DFT results

amorphous InGaZnO₄, O atom (bonded to 2 In, 1 Ga and 1 Zn; 3.75 Å from the defect) at an O vacancy holding one H (charge +1; as H on metal; the missing O was bonded to 1 In, 1 Ga and 1 Zn; nearest metals In at 1.9 Å, Ga at 2.3 Å, Zn at 2.4 Å, In at 2.8 Å and In at 3.4 Å) by LAK on r2SCAN geometries (remark: such values missed their lab check; a learned potential made the glass) → quadrupole coupling C_Q of ¹⁷O -1.76 MHz